DFT results

| crystal | case | method | remark | ¹⁷O quadrupolar coupling constant C_Q [MHz] |
|---|---|---|---|---|
| reduced-density amorphous InGaZnO4 (ρ = 5.24 g cm⁻³) | O atom (bonded to 3 In and 1 Zn at 2.11 to 2.29 Å), quenched sample no. 7, free of defects | HSE06 on r2SCAN geometries | such values missed their lab check; a learned potential made the glass; the sign means little, as η is near 1 | 3.26 |